Simulation summary

| compound | space group | system | theory | remark | result |
|---|---|---|---|---|---|
| orthorhombic YMgAlSe4 | Imma | vanadium replacing Mg | r2SCAN+rVV10 with HSE06 band edges | further charges may be stable | E_ZPL (hole capture, initial charge 0) 0.80 eV; reorganization energy for hole capture by the q = 0 defect 0.31 eV; ⟨ħω⟩ (h⁺ capture, initial q = 0) 26 meV; lower limit of the Huang-Rhys parameter for hole capture at q = 0 11.9; classical barrier ΔEb for non-radiative hole capture in the 0 charge state 0.20 eV; peak emission energy Eem for hole capture at charge 0 (if radiative) 0.50 eV |
| monoclinic zinc phosphorus trisulfide (Zn2P2S6) | C2/m | point defect Cl_S, 8j site at (0.25, 0.33, 0.25) | r2SCAN+rVV10 with HSE06 band edges | - | emission FWHM at 300 K for electron capture in charge state 0 0.55 eV |